silicon-I, Zn–vacancy pair, in its lowest form at each charge
functional: HSE06
minimum principal component of the elastic dipole tensor for q = 0 (positive = expansive): -22.0 eV
median of the three elastic dipole tensor eigenvalues for the defect with charge 0 (positive when the crystal tends to expand): -10.6 eV
highest principal component of the elastic dipole tensor, P_max (charge state 0, positive for expansion of the host): -10.6 eV

TiPdGe (space group Pnma, #62), r2SCAN structure, axes b < a < c
functional: r²SCAN
remark: its Fermi surface is small, so slight doping could change this greatly
Sharvin conductance per unit area through the (111) plane: 0.0507 ×10¹⁵ S/m²

gas-phase electron-impact dissociative ionization ReO2Br + e⁻ → Br⁺ + ReO2 + 2e⁻
functional: CCSD(T)//ωB97X-D3(BJ)
remark: not checked against measurements; some of this molecule's thresholds have a large triples correction
minimum energy thermochemically required for the reaction at 0 K: 15.83 eV

the intermediate in the aqueous cleavage of the Si-C bond of Si(OH)3-CH2SiH3 (a cluster model of SiC or SiCO) by HF2⁻, 2 further explicit waters, etchant at 1 mol/L, associative path; at this point: adduct
functional: B3LYP-D4/C-PCM
length of the Si–C bond to the leaving group: 1.876 Å
interatomic distance between Si and F in the new bond: 1.750 Å
angle between the newly bound group and the leaving group at the reaction center: 93 degrees

bare molybdenum(110), Mo(CO)6 adsorbed on a full inhibitor layer of pyrrole (bound by pyrrole → C4H4N* + ½ H2; 4.6 per nm²), 1.54 nm² cell
functional: rev-vdW-DF2//r2SCAN+rVV10
remark: not checked against measurements
molecular ΔE_ads (negative for binding): -0.48 eV

zinc-blende GaP (space group F-43m), Ge on Ga's site, charge +1, no free-carrier scattering, 1e20 defects/cm³
functional: PBEsol (partly with r2SCAN force constants) + T-matrix and Boltzmann transport
remark: the same calculation in r2SCAN missed its lab check on dopants that give free carriers; the defect's scattering is probably a little low
⟨τ_ph-def⁻¹⟩ at 0.5 THz: 0.00066 ns⁻¹
⟨τ_ph-def⁻¹⟩ at 1 THz: 0.011 ns⁻¹
⟨τ_ph-def⁻¹⟩ at 1.5 THz: 0.061 ns⁻¹
⟨τ_ph-def⁻¹⟩ at 2 THz: 0.50 ns⁻¹
⟨τ_ph-def⁻¹⟩ at 3 THz: 11 ns⁻¹

non-crystalline In–Ga–Zn oxide with [In]:[Ga]:[Zn] = 2:2:1, Ga atom (bonded to 4 O; 3.24 Å from the defect) at interstitial H (charge -1; as H on metal; nearest metals In at 1.9 Å, In at 2.0 Å, In at 2.2 Å, Zn at 2.9 Å and Ga at 3.2 Å)
functional: r²SCAN
remark: such values missed their lab check; a learned potential made the glass; usually not the lowest form at this charge
quadrupole interaction constant C_Q of the ⁷¹Ga nucleus: 16.2 MHz
electric-field-gradient (EFG) asymmetry η: 0.20

amorphous HfF4, reaction Hf(C2H5)* + F* + C2H6(g) → Hf(C2H5)2* + HF(g) at a top Hf atom (originally bonded to 6 F), 1.39 nm² cell
functional: HSE06-D3(BJ)//r2SCAN+rVV10
remark: not checked against measurements; one site of one small amorphous model
reaction energy for uptake of the ligand: 2.26 eV

C2H4 on O-precovered Ru(0001) (quarter monolayer, hcp hollows, 2×2 periodicity), coverage 0.99 per nm², intact
functional: RPBE
remark: not checked against measurements
E_ads (negative for stable adsorption): -0.31 eV

the gas-phase dissociation Si(OH)(OMe)2⁻ → Si(OMe)2 + OH⁻
functional: ωB97M-V//ωB97X-D3(BJ)
remark: not checked against measurements
reaction energy for dissociation at 0 K: 3.02 eV

formation of [Ru(CH5N)(H2O)5]³⁺ from [Ru(H2O)6]³⁺ and CH5N in water with loss of H2O, ligand, in any protonation state: methylamine
functional: PBE0-D3(BJ)/SMD//B3LYP-D4 with no outer waters
remark: the same calculation in ωB97M-V/SMD missed its lab check; the method's mean absolute error on like measurements is 8.8 log units
binding constant expressed as log10 K at 25 °C: 12.7

monoclinic hafnia (space group P21/c, #14), Al on the Hf site, charge +1, spin 1, about C1 symmetry, nucleus: O with 3 Hf at 2.14 to 2.20 Å, 2.6 Å from the atom with the most spin
functional: r2SCAN on HSE06 geometries
remark: a lower, rearranged state exists; in a test radical the isotropic part was over 25% off the all-electron value
a_iso(¹⁷O): -43.4 MHz
¹⁷O anisotropic HFCC A_aniso (A∥ = A_iso + 2A_aniso): -52.7 MHz

reaction TaCl4(OH)(g) + e⁻ → TaCl3(OH)⁺(g) + Cl⁻(g) + e⁻
functional: B2GP-PLYP-D3(BJ)//ωB97X-D3(BJ)
remark: not checked against measurements
minimum energy thermochemically required for the reaction at 0 K: 7.00 eV

Ga2O3 with an amorphous structure, O atom (bonded to 2 Ga; 3.90 Å from the defect) at an O vacancy holding one H (charge -1; as H on metal; the missing O was bonded to 3 Ga; nearest metals Ga at 1.7 Å, Ga at 1.8 Å, Ga at 2.5 Å, Ga at 3.0 Å and Ga at 3.7 Å)
functional: LAK on r2SCAN geometries
remark: such values missed their lab check; a learned potential made the glass; metals trap two of the electrons, and in HSE06 such forms are almost never as stable as charge +1; the sign means little, as η is near 1
¹⁷O quadrupolar coupling constant C_Q: -4.73 MHz

monoclinic arsenic selenide (space group P21/c, #14), C on the As site, on the 4e site with 3 Se neighbours at a mean 2.42 Å
functional: DD-RSH-CAM
remark: this method missed its lab check
highest thermodynamically stable charge state: 1 e
q_min (lowest stable charge state): -1 e

Cu(CH3C(O)CHC(CH2)O)(acac) adsorbed on Al-terminated θ-CuAl2(001), acac: acetylacetonate
functional: RPBE//rev-vdW-DF2
remark: the same calculation in rev-vdW-DF2 missed its lab check; the surface itself rearranges; a bond is so stretched that an adsorbate may be little more than its pieces
formation energy ΔE_f with respect to solid copper and gaseous CH4, H2O and H2: 10.86 eV

a-InGaZnO4 (cooling rate 270 K/ps), O atom (bonded to 1 In, 1 Ga and 1 Zn at 1.85 to 2.07 Å), defect-free, quenched sample 5
functional: r²SCAN
remark: such values missed their lab check; a learned potential made the glass
¹⁷O quadrupolar coupling constant C_Q: 4.43 MHz
electric-field-gradient (EFG) asymmetry η: 0.16

pair of bare Co(0001) and, as its reference, amorphous SiO2 with 4.1 OH/nm², initial uptake of tricarbonyl(trimethylenemethane)ruthenium after the inhibitor aniline (100 Pa; a full layer wherever it stays), precursor at 10 Pa
functional: transition-state theory on r2SCAN+rVV10 (no better than guessing on published processes)
remark: this method missed its lab check on sticking probabilities; first steps on ideal surfaces, not a film's selectivity; one patch of a glass that a learned potential made; the limits are for a further step that takes 1 s or no time; the reference surface relaxed to a lower form; the slab has a lower form; this approach missed its lab check on selectivity; uptake on Co(0001) is rough
lower limit of log10 of the uptake-rate ratio Co(0001)/SiO2 at 250 °C: 0.2
lower limit of log10 of the uptake-rate ratio Co(0001)/SiO2 at 350 °C: 0.2
upper limit of the log10 uptake-rate ratio Co(0001)/SiO2 at 250 °C: 1.7
upper limit of the log10 uptake-rate ratio Co(0001)/SiO2 at 350 °C: 3.5

gas-phase dissociative electron attachment e⁻ + InMe3(PH3) → InMe3⁻ + PH3
functional: ωB97M-V//ωB97X-D3(BJ)
remark: not checked against measurements
minimum energy thermochemically required for the reaction at 0 K: 0.07 eV

gas-phase dissociative ionization e⁻ + HfF4(py) → HfF4⁺ + pyridine + 2 e⁻, py: pyridine
functional: ωB97M-V//ωB97X-D3(BJ)
remark: not checked against measurements
minimum energy thermochemically required for the reaction at 0 K: 15.17 eV

titanium disilicide (space group Fddd, #70), nitrogen trapped by the titanium vacancy
functional: r2SCAN+rVV10 on rescaled r2SCAN geometries
remark: not checked against measurements
log10 of the vacancy concentration per host atom required to trap 50% of the N at 100 °C: -10.3
log10 of the vacancy concentration per host atom required to trap 50% of the N at 400 °C: -6.0
log10 of the vacancy concentration per host atom required to trap 50% of the N at 800 °C: -4.0

BaTaSe3 (space group P63/mmc, #194), r2SCAN structure
functional: HSE06
remark: without dispersion, so weakly bound layers or chains may lie too far apart
average carrier speed at the Fermi level: 6.70 ×10⁵ m/s

Ca-doped tetragonal (P42/nmc) HfO2 with Ca on 3.12% of cation sites and compensating vacancies on 1.56% of O sites, clamped to the polar phase's (111) plane at -2% biaxial strain, in its own lowest orientation, one quasi-random Hf31CaO63 cell
functional: r2SCAN+rVV10
remark: not checked against measurements; the tetragonal cell is distorted, and is tetragonal only on average
shortest edge length of the pseudo-cubic unit cell: 5.095 Å
pseudocubic lattice parameter b_pc, with a_pc ≤ b_pc ≤ c_pc: 5.095 Å
longest pseudocubic axis: 5.236 Å

the gas-phase dissociation IrCp(C2H4)(CO) → IrCp(CO) + C2H4
functional: B2GP-PLYP-D3(BJ)//ωB97X-D3(BJ)
remark: not checked against measurements; a ground state's spin is unsure
bond dissociation energy (BDE) at 0 K: 2.88 eV

vacant Ru site at the Al-terminated (210) facet of RuAl (structure type CsCl), ideal cut, lowest-energy termination
functional: RPBE
remark: not checked against measurements; uses lower magnetic states in which it wasn't relaxed
effective formation energy with chemical potentials set by the stoichiometric bulk crystal at 300 °C: 0.53 eV

non-crystalline In–Ga–Zn oxide with [In]:[Ga]:[Zn] = 5:1:6, In atom (neighbours O at 2.13, 2.15, 2.16, 2.23, 2.30 and 2.35 Å; nearest metal Zn at 3.01 Å; 4.98 Å from the defect) at an O vacancy (charge +1; the missing O was bonded to 2 In and 2 Zn; nearest metals In at 1.7 Å, In at 2.1 Å, Zn at 2.4 Å, Zn at 2.7 Å and Zn at 2.9 Å)
functional: LAK on r2SCAN geometries
remark: not checked against measurements; a learned potential made the glass; it may ionize in a larger cell; the isotropic part lacks core polarization; this form is never the stable one in HSE06
¹¹⁵In hyperfine tensor average (A_xx + A_yy + A_zz)/3: 55.2 MHz
principal value of A(¹¹⁵In) with the smallest magnitude: 53.2 MHz
¹¹⁵In A-tensor principal value (middle by absolute value): 53.3 MHz
principal value of A(¹¹⁵In) with the largest magnitude: 59.1 MHz

h-boron nitride (space group P63/mmc, #194), Ni on the B site
functional: HSE06
remark: this method missed its lab check on levels
ZPL of the conduction-band-to-defect transition (initial charge state 0): 3.03 eV
Franck–Condon shift for electron capture at charge 0: 0.41 eV
mean phonon energy of the q → q − 1 electron-capture transition with q = 0: 128 meV
classical electron capture barrier for charge state 0: 4.17 eV
peak emission energy E_em for electron capture at charge 0 (if radiative): 2.62 eV
full width at half maximum of the emission band at 300 K for electron capture at charge 0: 0.54 eV

amorphous GaZnO_x (Ga/Zn = 2/1), O atom (bonded to 3 Ga; 2.54 Å from the defect) at interstitial H (charge +1; as a hydroxyl; nearest metals Ga at 2.4 Å, Zn at 2.5 Å, Zn at 2.5 Å, Ga at 2.7 Å and Ga at 2.8 Å)
functional: LAK on r2SCAN geometries
remark: such values missed their lab check; a learned potential made the glass
¹⁷O quadrupolar coupling constant C_Q: 5.62 MHz

HfO2:Sr (Pca2₁, 3.12% cation-site substitution, 1.56% of O sites vacant for charge balance), (001) film at -1% biaxial strain, one quasi-random Hf31SrO63 cell, uniform polarization reversal with the polar and spacer layers swapping roles
functional: LDA
remark: the same calculation in r2SCAN+rVV10 missed its lab check; real films switch at far lower fields
intrinsic coercive field from the maximum slope of the switching path, forward: 14.7 MV/cm
E_c,int from the path's maximum slope, backward direction: 13.6 MV/cm

N-substituted t-phase Hf0.5Zr0.5O2 (space group P42/nmc), 6.25% of anion sites N, 3.12% of O sites vacant for charge compensation, stress-free, one quasi-random Hf16Zr16O58N4 cell
functional: PBEsol
remark: not checked against measurements; the tetragonal cell is distorted, and is tetragonal only on average; the cell is held, and may deform if free
⟨ε_∞⟩: 5.59

H3PO4-assisted water attack on B(OH)2–OSi(OH)3 with B–O bond rupture in the aqueous phase (molecular model of borosilicate glass), 3 further explicit waters, etchant at 1 mol/L, associative path
functional: LC-ωPBE-D3(BJ)/SMD//B3LYP-D4
remark: this method missed its lab check; in ωB97M-V/SMD it lies below a neighboring minimum, so is no barrier from that side
G_rel of the 2nd TS (2 H transfers, T = 25 °C, zero at isolated reactants): 49.6 kJ mol⁻¹
ΔG(TS3, B–O cleavage) vs. separated reactants at 25 °C: 53.2 kJ mol⁻¹

Rh(111) with Bi in a quarter of its top layer
functional: RPBE
remark: the added element's arrangement is assumed
vacuum work function: 4.04 eV